Simulation summary

crystal; space group; method; result
orthorhombic MgPtSe2; Immm, #71; r²SCAN+rVV10; "first-neighbor distance r(Pt–Se) 2.51 Å; first-neighbor distance r(Mg–Se) 2.69 Å"
hexagonal YScO3 (yttrium scandate); P6_3/mmc, #194; r2SCAN; "first-neighbor distance r(Sc–O) 2.06 Å; first-neighbor distance r(Y–O) 2.29 Å"
monoclinic Ir3Si5; P2_1/c, #14; r2SCAN; first-neighbor distance r(Ir–Si) 2.32 Å
rhombohedral NiPtF6; R-3, #148; r²SCAN+U; "first-neighbor distance r(Pt–F) 1.95 Å; first-neighbor distance r(Ni–F) 2.00 Å"
tetragonal Zr3Te; I-4, #82; r2SCAN; first-neighbor distance r(Zr–Te) 2.90 Å
orthorhombic ZrVP; Pnma, #62; r2SCAN; "first-neighbor distance r(V–P) 2.44 Å; first-neighbor distance r(Zr–P) 2.67 Å"
monoclinic C6H6Cl2KNO3S; P2_1/c, #14; r²SCAN+rVV10; "first-neighbor distance r(N–Cl) 1.76 Å; first-neighbor distance r(K–O) 2.66 Å"
GaAlP2; P-4m2; r2SCAN; "first-neighbor distance r(Al–P) 2.37 Å; first-neighbor distance r(Ga–P) 2.37 Å"
Mn3WO6; R-3; r²SCAN+U; "first-neighbor distance r(W–O) 1.92 Å; first-neighbor distance r(Mn–O) 2.08 Å"
perovskite YTiO3; -; r²SCAN+U; "first-neighbor distance r(Ti–O) 2.03 Å; first-neighbor distance r(Y–O) 2.23 Å"
Ba4PdP; P2/m; r²SCAN+rVV10; "first-neighbor distance r(Ba–P) 3.13 Å; first-neighbor distance r(Ba–Pd) 3.15 Å"
Zr4Fe4Si7; I4/mmm; r2SCAN; "Si–Si nearest-neighbor distance 2.37 Å; first-neighbor distance r(Fe–Si) 2.39 Å; first-neighbor distance r(Zr–Si) 2.76 Å"
monoclinic Ba2Si3O8 (dibarium trisilicate); P2_1, #4; r2SCAN; "first-neighbor distance r(Si–O) 1.58 Å; first-neighbor distance r(Ba–O) 2.66 Å"
Ag2In2Se3S; C2; r²SCAN+rVV10; "first-neighbor distance r(Ag–S) 2.49 Å; first-neighbor distance r(In–S) 2.50 Å; first-neighbor distance r(In–Se) 2.59 Å"
rhombohedral MgCN2 (magnesium cyanamide); R-3m, #166; r2SCAN; "first-neighbor distance r(C–N) 1.22 Å; first-neighbor distance r(Mg–N) 2.20 Å"
trigonal MgCdTe2; P3m1, #156; r²SCAN+rVV10; "first-neighbor distance r(Mg–Te) 2.79 Å; first-neighbor distance r(Cd–Te) 2.82 Å"
CrSe2; P-3m1; r²SCAN+rVV10; first-neighbor distance r(Cr–Se) 2.49 Å
tetragonal GdCuAs2; P4/nmm, #129; r2SCAN; "first-neighbor distance r(Cu–As) 2.49 Å; As–As nearest-neighbor distance 2.76 Å; first-neighbor distance r(Gd–As) 2.97 Å"
monoclinic Sc5SiO5; C2/m, #12; r2SCAN; "first-neighbor distance r(Sc–O) 1.95 Å; first-neighbor distance r(Sc–Si) 2.36 Å"
monoclinic Tl3ScS3; P2_1/m, #11; r²SCAN+rVV10; "first-neighbor distance r(Sc–S) 2.58 Å; first-neighbor distance r(Tl–S) 2.87 Å"
Sr6IrCu; C2/m; r²SCAN+rVV10; "first-neighbor distance r(Sr–Ir) 2.91 Å; first-neighbor distance r(Sr–Cu) 3.07 Å"
MoSi2-type OsAl2; -; r2SCAN; first-neighbor distance r(Os–Al) 2.60 Å
monoclinic La6Ir2O; P2_1/c, #14; r2SCAN; "first-neighbor distance r(La–O) 2.52 Å; first-neighbor distance r(La–Ir) 2.80 Å"
Zn3V4(PO4)6; P-1; r²SCAN+U; "first-neighbor distance r(P–O) 1.49 Å; first-neighbor distance r(V–O) 1.90 Å; first-neighbor distance r(Zn–O) 1.95 Å"
pre-perovskite PbTiO3; I4/m; r2SCAN; "first-neighbor distance r(Ti–O) 1.77 Å; first-neighbor distance r(Pb–O) 2.23 Å"
monoclinic Bi4SeS5; C2/m, #12; r²SCAN+rVV10; "first-neighbor distance r(Bi–S) 2.57 Å; first-neighbor distance r(Bi–Se) 2.99 Å"
NdTe3; Cmcm; r²SCAN+rVV10; "Te–Te nearest-neighbor distance 3.09 Å; first-neighbor distance r(Nd–Te) 3.23 Å"
Ce2Pd2Pb; P4/mbm; r2SCAN; "Pd–Pd nearest-neighbor distance 2.79 Å; first-neighbor distance r(Ce–Pd) 2.94 Å; first-neighbor distance r(Pd–Pb) 3.15 Å"
tetragonal BaSe2 (barium diselenide); I4_1/amd, #141; r²SCAN+rVV10; "Se–Se nearest-neighbor distance 2.43 Å; first-neighbor distance r(Ba–Se) 3.35 Å"
pentahydroborite (CaB2O(OH)6·2H2O); -; r²SCAN+rVV10; "first-neighbor distance r(H–O) 0.97 Å; first-neighbor distance r(B–O) 1.44 Å; first-neighbor distance r(Ca–O) 2.34 Å"
orthorhombic TbIr2B2; Fddd, #70; r2SCAN; "first-neighbor distance r(Ir–B) 2.07 Å; first-neighbor distance r(Tb–B) 2.97 Å"
monoclinic Cu2PtF6; C2/c, #15; r²SCAN+rVV10; "first-neighbor distance r(Cu–F) 1.86 Å; first-neighbor distance r(Pt–F) 1.96 Å"